{"compound": "corundum-type gallium oxide(0001)", "system": "4.5 Å thick film", "method": "rSCAN", "electron affinity [eV]": 3.6, "measured": "Ga2O3 (C2/m): electron affinity = 4 eV"}
{"compound": "lanthanum tantalate(100)", "space_group": "I-4m2", "system": "8.0 Å thick film", "method": "PBE", "electron affinity [eV]": 2.3}
{"compound": "rosiaite-type calcium metaantimonate(11-20)", "system": "10.6 Å thick film", "method": "HSE06", "electron affinity [eV]": 4.8}
{"compound": "alpha-cadmium sulfate(100)", "space_group": "Pmn21", "system": "13.1 Å thick film", "method": "PBE", "electron affinity [eV]": 4.8}